DFT results

| Compound | Symmetry | Method | Magnetization M [μ_B/atom] |
|---|---|---|---|
| monoclinic Ga2 I8 Pd1 | C2/m | rev-vdW-DF2 | 0.00 |
| orthorhombic Ba1 O3 Th1 | Pnma | LDA | 0.00 |